Calculated properties

Q: What does PBEsol ΔSCF on r2SCAN+rVV10 geometries give for a surface Si atom (bonded to O and 2 Si, and to F of the adsorbate; 0.7 Å below the adsorbate-free surface's top heavy atom) beside reacted SF4 (split into F2S (with no bond to the surface) and 2 × F (on Si)) on (OH + H)/Si(100)-(2×1) (one pair per dimer, all OH on one side of the row) (coverage 0.85 × 10¹⁴ cm⁻²) (remark: its lab check passed, but had no case like this; the surface is metastable, as it has a lower form; other products may be lower)?
A: The binding energy Eb of the silicon 2p3/2 level with respect to the vacuum level of the surface without adsorbates (calibrated to one measured line) is 105.55 eV and the ΔEB(Si 2p3/2) relative to the substrate line is 1.84 eV.

Q: What does r2SCAN on r2SCAN+rVV10 geometries give for one CO molecule in a-GeSe2 (guest in the most stable position of one cell, its centre 3.63 Å from the nearest atom of the empty glass, nearest guest–host pair C–Se at 3.45 Å) (remark: not checked against measurements; a learned potential made the glass)?
A: The E(host + dissolved gas) − E(host) − E(free gas) is -0.06 eV.

Task: estimate the HSE result for S on the C site paired with a C interstitial in 4H-SiC (C(h) site, total magnetization 1 μ_B (q = +1) and 0 μ_B (q = 0), metastable structure at q = +1) (remark: it has rearranged away from the named sites).
Answer: mass-weighted structural difference ΔQ = (Σ mi ΔR_i²)^½ between charge states +1 and 0 1.13 amu^½ Å and largest atom displacement on changing charge state, +1/0 0.12 Å

Q: What does transition-state theory with Eckart tunneling on ωB97M-V//ωB97X-D3(BJ) give for the gas-phase protolysis Ta(NH2)I4 + NH3 → Ta(NH2)2I3 + HI (remark: this method missed its lab check on rates)?
A: The log10 of the high-pressure-limit rate constant (cm³ molecule⁻¹ s⁻¹) at 100 °C is -16.6, the log10 of the high-pressure-limit rate constant (cm³ molecule⁻¹ s⁻¹) at 200 °C is -15.9, the log10 of the high-pressure-limit rate constant (cm³ molecule⁻¹ s⁻¹) at 300 °C is -15.4 and the log10 of the high-pressure-limit rate constant (cm³ molecule⁻¹ s⁻¹) at 400 °C is -15.1.

Task: estimate the HSE result for Ir on the B site in zinc-blende BP in F-43m (remark: unreliable, as a larger cell changes the relaxation energy greatly).
Answer: structural relaxation energy after a defect of charge +1 captures an electron 0.32 eV and ⟨ħω⟩ (e⁻ capture, initial q = +1) 44 meV

Q: What does HSE give for Si on Ga's site with added H near the interface of Al2SiO5 on GaN(0001) (Ga-face GaN(0001)/Al2SiO5, interface no. 1, 3.5 Å on the GaN side) (remark: one site in one model; a metastable level; the passivant doesn't stay bonded at the defect; this method missed its lab check)?
A: The +1/0 CTL relative to the GaN VBM is 1.31 eV.

Task: estimate the ωB97M-V/SMD//B3LYP-D4 with no outer waters and a literature proton hydration energy result for the aqueous half-reaction [TiOCl(H2O)4]⁺ + e⁻ ⇌ [TiCl(OH)2(H2O)3] (remark: this method missed its lab check; the method's mean absolute error on like measurements is 0.49 V).
Answer: standard reduction potential on the SHE scale 0.02 V

Task: estimate the ωB97M-V with measured sublimation enthalpies and rev-vdW-DF2's formation energy of the solid result for the reaction 2 Ni(Me-amd)2(g) + 11/2 [AlH(CH3)2]2(g) → Ni2Al3(s) + 2 Al(Me-amd)(CH3)2(g) + 6 Al(CH3)3(g) + 2 CH3NC(CH3)NCH2(g) + 13/2 H2(g) (Me-amd: N,N'-dimethylacetamidinate) (remark: this method missed its lab check).
Answer: enthalpy of reaction at 298 K -2.65 eV

Task: estimate the HSE result for C on the Al site paired with C on the Al site in α-Al2O3 in R-3c (charge +3, spin 1/2, about C1 symmetry, nucleus: Al with 6 O at 1.83 to 2.00 Å, 1.89 Å from the atom with the most spin).
Answer: ²⁷Al nuclear quadrupole coupling constant (NQCC) -2.43 MHz, quadrupole asymmetry parameter 0.65, local spin population from Voronoi analysis -0.008 electrons, s-orbital spin population in the atom's PAW sphere -0.003 electrons, p-orbital spin population in the atom's PAW sphere -0.005 electrons and d-projected spin magnetization within the atom's PAW sphere -0.002 electrons

Q: What does r2SCAN+rVV10 give for a single Cl atom on free-standing single-layer 1H-MoS2 with a monovacancy in the upper S plane (remark: r2SCAN+rVV10 missed the one such barrier measured; bonds of the sheet break open; new bonds form within the sheet; the guest pulls one of the sheet's atoms from its place)?
A: The transition-state energy for permeation relative to the free atom is 3.41 eV, the energy relative to ½ Cl2 at the transition state for passing through is 4.69 eV and the relative energy of the penetration transition state, pristine-sheet adatom reference is 4.23 eV.

Task: estimate the rev-vdW-DF2 result for atomic iodine adsorbed on ruthenium (0001) with CH3 preadsorbed at 6.9 per nm² (lateral cell area: 1.02 nm²).
Answer: total net Bader charge summed over the adsorbate atoms -0.14 e, ΔWF on adsorption 0.32 eV and highest harmonic wavenumber of the adsorbate 132 cm^-1

Task: estimate the r2SCAN on HSE06 geometries result for Sr on the Hf site paired with Zr on the Hf site in monoclinic HfO2 (spin-1/2 center with charge -1 and roughly C1 symmetry).
Answer: total net spin on hafnium atoms -0.02 electrons, total net spin on oxygen atoms 1.01 electrons, total net spin on strontium atoms 0.02 electrons and total net spin on zirconium atoms 0.00 electrons